Sc4AgGa2Al (R-3m, rhombohedral), neutral Al antisite on the Sc site (AlSc) (next to 1 Ag, 3 Al and 4 Ga), 32-site supercell, all Δμ = 0 relative to the elemental phases; DFT-PBEsol; defect formation enthalpy ΔH_f: 0.79 eV
La8RuIrPt2 (P2/m, monoclinic), neutral Ir antisite on the Pt site (IrPt), 24-site supercell, all Δμ = 0 relative to the elemental phases; PET-OMat-S (machine-learned potential); defect formation enthalpy ΔH_f: 0.44 eV
RhPd7 (Fm-3m), neutral B interstitial, 32-atom cell, Rh-rich; optB88-vdW (remark: doubtful: it includes the strain energy of another functional's geometry); defect formation enthalpy ΔH_f: -0.40 eV
Y3CoNi2 (P4/mmm), neutral Co-on-Y antisite (next to 8 Ni), 24-atom cell, from the pure elements; SevenNet-l3i5 (machine-learned potential); defect formation enthalpy ΔH_f: 1.87 eV